First-principles data

formula & symmetry & method & result \\
\hline
MnHfSi & P4/nmm, no. 129 & DFT-r2SCAN & avg. Bader vol. (Hf) 14.7 Å³; avg. Bader vol. (Mn) 12.2 Å³; avg. Bader vol. (Si) 19.5 Å³ \\
Ga$_3$RhY$_4$ & Pmm2, no. 25 & DFT-r2SCAN & slope of ln(magnetic moment) vs. ln(volume) -1.91; bulk modulus of elasticity 75.1 GPa \\
AgCoNa$_2$H$_6$ & P$\bar{3}$m1, no. 164 & DFT-HSE06 & calculated E$_g$^dir 3.05 eV; calculated band gap with SOC 2.77 eV \\
BaBS3 & P1 & r2SCAN+rVV10 shifted to the HSE06 gap & refractive index n at 24° from [100] (λ = 589 nm) 2.04; refractive index (589 nm, 41° from c) 2.30; n(589 nm) at 25° from the b axis 2.46 \\